First-principles data

When a freestanding sheet of In4Se3S (Pm) (1-layer-thick film) is calculated with MACE-MPA-0+D3(BJ) (machine-learned potential), the E_form is -0.46 eV atom⁻¹.

We ran SevenNet-l3i5 (machine-learned potential) on a neutral zirconium interstitial (Zr_i) in HfZrSnN (P-6m2) (32-atom host supercell, chemical potentials taken from the elemental phases) and found that its ΔEf is 4.33 eV.